DFT results

rev-vdW-DF2 gives an ordered monolayer of the phosphonic acid C12H11O3P (R-PO(OH)2 → RPO3H* + H*, R = biphenyl-4-yl, H* on a surface anion) on rutile TiO2, clean (110) surface (surface density 2.61 molecules per nm², 1 in each cell) (remark: this kind of calculation missed its lab check; sensitive to the slab's thickness; such changes were mostly too negative) a work function change upon coating (vacuum level shift, no band bending) of -1.22 eV.
optB88-vdW on rev-vdW-DF2 geometries gives an ordered monolayer of the alkyne C8H6 (R-C≡CH → RCC* + ½ H2, R = phenyl) on clean RuAl(110) (surface density 3.99 molecules per nm², 2 in each cell) (remark: this kind of calculation missed its lab check; r2SCAN+rVV10's magnetism here may be an artefact; such changes were mostly too negative; noisy by about 0.05 eV) a work function change upon coating of -1.15 eV.
optB88-vdW on rev-vdW-DF2 geometries predicts that an ordered monolayer of the phosphonic acid C4H11O3P (R-PO(OH)2 → RPO3H* + H*, R = butyl, H* on a surface anion) on bare rutile SnO2(110) (2.33 molecules per nm², 1 per cell) (remark: this kind of calculation missed its lab check; sensitive to the slab's thickness; such changes were mostly too negative; protons moved, so the layer isn't quite the equation's product) has a work function change upon coating (vacuum level shift, no band bending) of -1.21 eV.
BEEF-vdW on rev-vdW-DF2 geometries gives an ordered monolayer of the phosphonic acid C18H39O3P (R-PO(OH)2 → RPO3H* + H*, R = octadecyl, H* on a surface anion) on bare hexagonal La2O3(0001) (surface density 3.74 molecules per nm², 2 in each cell) (remark: this kind of calculation missed its lab check; such changes were mostly too negative; protons moved, so the layer isn't quite the equation's product; includes a rearrangement of the surface) a work function change upon coating (vacuum level shift, no band bending) of 0.35 eV.
rev-vdW-DF2 predicts that an ordered monolayer of the carboxylic acid C11H5F17O2 (R-COOH → RCOO* + ½ H2, R = 1H,1H,2H,2H-perfluorodecyl) on adsorbate-free Nb(110) surface (surface density 3.72 molecules per nm², 2 in each cell) (remark: this kind of calculation missed its lab check; such changes were mostly too negative; a carboxylate has bent over, and binds through its carbon too) has a work function change upon coating of 1.04 eV.
BEEF-vdW on rev-vdW-DF2 geometries predicts that an ordered monolayer of the silanetriol C18H40O3Si (O-H* + R-Si(OH)3 → O-Si(OH)2R* + H2O, R = octadecyl) on hydroxylated α-phase Al2O3 (1-102) bearing 4.1/nm² terminal OH and 4.1/nm² bridging OH (surface density 4.11 molecules per nm², 1 in each cell) (remark: this kind of calculation missed its lab check; such changes were mostly too negative; the silanes aren't cross-linked) has a work function change upon coating (vacuum level shift, no band bending) of -0.15 eV.
optB88-vdW on rev-vdW-DF2 geometries gives an ordered monolayer of the silanetriol C10H7F17O3Si (O-H* + R-Si(OH)3 → O-Si(OH)2R* + H2O, R = 1H,1H,2H,2H-perfluorodecyl) on Si(111), with one OH on each top Si atom (surface density 2.61 molecules per nm², 1 in each cell) (remark: this kind of calculation missed its lab check; such changes were mostly too negative; the silanes aren't cross-linked) a work function change upon coating (vacuum level shift, no band bending) of 0.38 eV.
r²SCAN+rVV10 on rev-vdW-DF2 geometries predicts that an ordered monolayer of the alcohol C4H10O (R-OH → RO* + H*, R = butyl, H* on a surface anion) on clean AlN(10-10) (surface density 4.32 molecules per nm², 2 in each cell) (remark: this kind of calculation missed its lab check; such changes were mostly too negative) has a work function change upon coating (vacuum level shift, no band bending) of -0.12 eV.
rev-vdW-DF2 predicts that an ordered monolayer of the sulfonic acid C10H5F17O3S (R-SO3H → RSO3* + H*, R = 1H,1H,2H,2H-perfluorodecyl, H* on a surface anion) on bare β-Ga2O3(010) (2.91 molecules per nm², 2 per cell) (remark: this kind of calculation missed its lab check; such changes were mostly too negative) has a work function change upon coating (vacuum level shift, no band bending) of 0.68 eV.
optB88-vdW on rev-vdW-DF2 geometries predicts that an ordered monolayer of the carboxylic acid C11H5F17O2 (R-COOH → RCOO* + ½ H2, R = 1H,1H,2H,2H-perfluorodecyl) on bare Co(0001) (3.81 molecules per nm², 2 per cell) (remark: this kind of calculation missed its lab check; such changes were mostly too negative; noisy by about 0.05 eV) has a work function change upon coating of 0.73 eV.
r²SCAN+rVV10 on rev-vdW-DF2 geometries predicts that an ordered monolayer of the alcohol C4H10O (R-OH → RO* + H*, R = butyl, H* on a surface anion) on bare tetragonal SrTiO3(001), SrO-ended (surface density 4.95 molecules per nm², 3 in each cell) (remark: this kind of calculation missed its lab check; such changes were mostly too negative) has a work function change upon coating (vacuum level shift, no band bending) of 2.06 eV.
BEEF-vdW on rev-vdW-DF2 geometries gives an ordered monolayer of the thiol C11H25NS (R-SH → RS* + ½ H2, R = 11-aminoundecyl) on adsorbate-free Cu(100) surface (surface density 4.51 molecules per nm², 2 in each cell) (remark: this kind of calculation missed its lab check; without the metal adatoms that real thiolates bind; such changes were mostly too negative) a work function change upon coating of -2.00 eV.
r²SCAN+rVV10 on rev-vdW-DF2 geometries gives an ordered monolayer of the alcohol C8H18O (R-OH → RO* + ½ H2, R = octyl) on bare Ag(111) (5.56 molecules per nm², 2 per cell) (remark: this kind of calculation missed its lab check; such changes were mostly too negative) a work function change upon coating of -0.65 eV.
rev-vdW-DF2 predicts that an ordered monolayer of the thiol C11H22S (R-SH → RS* + ½ H2, R = undec-10-enyl) on adsorbate-free Ta(110) surface (surface density 4.35 molecules per nm², 1 in each cell) (remark: this kind of calculation missed its lab check; such changes were mostly too negative) has a work function change upon coating of -2.08 eV.
rev-vdW-DF2 gives an ordered monolayer of the alkene C9H10 (Ge-H* + R-CH=CH2 → Ge-CH2CH2R*, R = benzyl) on Ge(100)-(2×1), with one H on each dimer atom (3.13 molecules per nm², 2 per cell) (remark: this kind of calculation missed its lab check; such changes were mostly too negative) a work function change upon coating (vacuum level shift, no band bending) of -0.66 eV.
r²SCAN+rVV10 on rev-vdW-DF2 geometries predicts that an ordered monolayer of the amine C8H19N (R-NH2 → RNH2*, R = octyl) on adsorbate-free Al(111) surface (surface density 3.63 molecules per nm², 1 in each cell) (remark: this kind of calculation missed its lab check; such changes were mostly too negative; a thicker slab binds a little more weakly) has a work function change upon coating of -2.53 eV.